Calculated properties

formula & method & remark & result \\
\hline
P63/mmc Os(0001) on Pm-3m YB6(111) & r²SCAN+rVV10 & - & work of separation (WoS) 3.47 J m⁻²; shortest interfacial contact distance 2.16 Å; contact potential difference V_CPD 1.19 eV \\
V (100)/SrO (100) interface & r²SCAN+rVV10 & this method failed a lab check: work of separation & work of separation (WoS) 1.18 J m⁻² \\
Fe2O3 (01-12)/GdTaO4 (001) interface & r²SCAN+rVV10 & - & work of separation (WoS) 2.29 J m⁻²; shortest interfacial contact distance 1.85 Å; interface dipole barrier -1.07 eV \\
NaYS2 (10-14)/SnO2 (100) interface & r²SCAN+rVV10 & - & work of separation (WoS) 0.625 J m⁻²; shortest interfacial contact distance 2.38 Å; interface dipole barrier -1.07 eV \\
TiAl (110)/BaMg2Sb2 (0001) interface & r²SCAN+rVV10 & this method failed a lab check: work of separation & work of separation (WoS) 1.37 J m⁻² \\
Sn(100) on YVO4(110) (zircon structure) & r²SCAN+rVV10 & this method failed a lab check: a work of adhesion's change between two substrates & interfacial cleavage energy 0.400 J m⁻²; interfacial work of adhesion (bounded above by 2γ of the metal) 0.399 J m⁻²; wetting angle θ 109 deg \\
CrSb (10-10)/BaCu2Se2 (100) interface & r²SCAN+rVV10 & this method failed a lab check: work of separation & work of separation (WoS) 1.38 J m⁻² \\
P-4m2 InGaSb2(001) [zincblende (100)] on Fd-3m Ge(100) & r²SCAN+rVV10 & - & work of separation (WoS) 1.23 J m⁻²; shortest interfacial contact distance 2.43 Å; interface dipole barrier -0.215 eV \\
TiO2 (101) (P4_2/mnm)/AlTaO4 (001) interface, fit 3 & r²SCAN+rVV10 & - & work of separation (WoS) 2.93 J m⁻²; shortest interfacial contact distance 1.88 Å; interface dipole barrier -0.683 eV \\
I41md NbAs(101) on Cmcm Gd3NbO7(111), fit 2 & r²SCAN+rVV10 & this method failed a lab check: work of separation & work of separation (WoS) 2.13 J m⁻² \\
Sr2Si (001)/KH (100) interface & r²SCAN+rVV10 & - & work of separation (WoS) 0.374 J m⁻²; shortest interfacial contact distance 2.61 Å; interface dipole barrier 1.90 eV \\
LaH2 (110)/AlAs (110) interface & r²SCAN+rVV10 & this method failed a lab check: work of separation & work of separation (WoS) 1.74 J m⁻² \\
I41/amd TiO2(112) on Fd-3m Si(110), fit 3 & r²SCAN+rVV10 & - & work of separation (WoS) 1.59 J m⁻²; shortest interfacial contact distance 1.68 Å; interface dipole barrier 0.146 eV \\
Al (100)/LaCuOSe (102) interface & r²SCAN+rVV10 & this method failed a lab check: work of separation & work of separation (WoS) 1.22 J m⁻² \\
Sn (110)/Zr3O (10-11) interface, fit 4 & r²SCAN+rVV10 & - & work of separation (WoS) 2.73 J m⁻²; shortest interfacial contact distance 2.73 Å; contact potential difference V_CPD 1.36 eV \\
P4/nmm SrHBr(001) on Fm-3m PbS(100), fit 2 & r²SCAN+rVV10 & - & work of separation (WoS) 0.247 J m⁻²; shortest interfacial contact distance 3.57 Å; interface dipole barrier -0.0231 eV \\
NbSe2 (0001)/Be (0001) interface & r²SCAN+rVV10 & - & work of separation (WoS) 0.430 J m⁻²; shortest interfacial contact distance 2.39 Å; contact potential difference V_CPD 0.330 eV \\
Mo (110)/B-type pentoxide-type Ta2O5 (110) stack & r²SCAN+rVV10 & this method failed a lab check: a work of adhesion's change between two substrates & interfacial cleavage energy 1.69 J m⁻²; interfacial work of adhesion (bounded above by 2γ of the metal) 1.69 J m⁻²; wetting angle θ 120 deg \\
ZrN (100)/SrGa4 (112) interface & r²SCAN+rVV10 & - & work of separation (WoS) 1.68 J m⁻²; shortest interfacial contact distance 2.83 Å; contact potential difference V_CPD -1.67 eV \\
Li (100)/Nb5Se4 (110) interface & r²SCAN+rVV10 & - & work of separation (WoS) 1.18 J m⁻²; shortest interfacial contact distance 2.55 Å; contact potential difference V_CPD -0.739 eV \\
P63/mmc Zr2InN(0001) on F-43m ZnSe(110) & r²SCAN+rVV10 & this method failed a lab check: work of separation & work of separation (WoS) 2.57 J m⁻² \\
Li2PdO2 (001)/BaTe (100) interface & r²SCAN+rVV10 & - & work of separation (WoS) 0.463 J m⁻²; shortest interfacial contact distance 2.76 Å; interface dipole barrier -0.700 eV \\
Cs2PbCl6 (100)/monoclinic BiVO4 (010) interface & r²SCAN+rVV10 & - & work of separation (WoS) 0.230 J m⁻²; shortest interfacial contact distance 3.04 Å; interface dipole barrier -0.940 eV \\
BiO2 (100)/Ta3N5 (110) interface & r²SCAN+rVV10 & - & work of separation (WoS) 0.787 J m⁻²; shortest interfacial contact distance 1.87 Å; interface dipole barrier -1.60 eV \\
NdGa2 (0001)/β-W (111) interface & r²SCAN+rVV10 & - & work of separation (WoS) 4.63 J m⁻²; shortest interfacial contact distance 2.66 Å; contact potential difference V_CPD 0.109 eV \\
Cu (110)/PtAs2 (110) interface, fit 2 & r²SCAN+rVV10 & this method failed a lab check: work of separation & work of separation (WoS) 2.39 J m⁻² \\
ZrMo2 (100)/Cu (100) interface & r²SCAN+rVV10 & - & work of separation (WoS) 3.51 J m⁻²; shortest interfacial contact distance 2.49 Å; contact potential difference V_CPD -0.636 eV \\
Fd-3m LuIr2(110) on Cmcm ScGe(001) & r²SCAN+rVV10 & - & work of separation (WoS) 4.03 J m⁻²; shortest interfacial contact distance 2.42 Å; contact potential difference V_CPD 0.898 eV \\
ZnAl2O4 (110)/Si (110) interface & r²SCAN+rVV10 & - & work of separation (WoS) 1.69 J m⁻²; shortest interfacial contact distance 1.73 Å; interface dipole barrier -0.883 eV \\
Fm-3m Pt(100) on Fd-3m MgRh2O4(100) & r²SCAN+rVV10 & this method failed a lab check: work of separation & work of separation (WoS) 2.24 J m⁻² \\
monoclinic MoO2 (10-1)/VRh3 (110) interface & r²SCAN+rVV10 & - & work of separation (WoS) 2.36 J m⁻²; shortest interfacial contact distance 1.77 Å; contact potential difference V_CPD 1.98 eV \\
Fm-3m Pt(100) on Pnma Sr2Sn(001) & r²SCAN+rVV10 & this method failed a lab check: work of separation & work of separation (WoS) 3.13 J m⁻² \\